First-principles data

According to RPBE ΔSCF on r2SCAN+rVV10 geometries, an I atom (bonded to Si, and to 2 Ni of the surface) of intact adsorbed SiI4 on NiSi(010) (clean surface, Pnma indexing, b = shortest axis) (at a coverage of 0.89/nm²) (remark: not checked against measurements; the thin slab distorts; the surface is metastable, as it has a lower form; partly dissociated, with a bond stretched by over 18%; at best metastable, as a reacted form is lower) has a BE(I 3d5/2) + Φ(adsorbate-free surface) − BE(I 3d5/2, I bonded to Si in SiI4 gas) of -2.37 eV.
According to r2SCAN with semicore states, an O atom (bonded to 2 In and 2 Zn at 1.96 to 2.30 Å) in amorphous In-Ga-Zn oxide (In:Ga:Zn = 5:1:6) (defect-free, quenched sample 6) (remark: such values missed their lab check; a learned potential made the glass) has a ¹⁷O NMR quadrupolar coupling parameter C_Q of -3.40 MHz.
At the HSE06 ΔSCF on r2SCAN+rVV10 geometries level, a C atom (in C3H7O; bonded to 3 H and C; one of 2 alike) of reacted iPrOH (split into C3H7O (on Si) and H (on O)) on dried non-crystalline SiO2 with strained, surface-exposed Si and free OH at an areal density of 1.4 nm⁻² (at a coverage of 0.69/nm²) (remark: not checked against measurements; one small patch, and a learned potential made the glass; the surface is metastable, as it has a lower form; other products may be lower) shows a carbon 1s binding-energy shift relative to gas-phase (CH3)2CHOH C bonded to 3 H and C, averaged over 2 such atoms of -0.25 eV.
At the DFT-r2SCAN level, an O atom (bonded to 1 In and 3 Zn; 2.91 Å from the defect) at an O vacancy (charge +2; the missing O was bonded to 3 In and 1 Zn; nearest metals In at 2.2 Å, Zn at 2.2 Å, In at 2.5 Å, In at 2.5 Å and Zn at 3.2 Å) in a-InZnO (In:Zn = 1:2) (remark: such values missed their lab check; a learned potential made the glass; includes a lasting rearrangement of the glass) shows a ¹⁷O NMR quadrupolar coupling parameter C_Q of 3.58 MHz and an electric field gradient asymmetry parameter of 0.25.